DFT results

## Ni3Sn4 [C2/m, No. 12], (201)-oriented surface, no spin
r2SCAN results
specific surface energy: 1.05 J/m²

## Ba3Sb2O8 [R-3m, No. 166], (11-23)-oriented surface
r2SCAN results
specific surface energy: 0.61 J/m²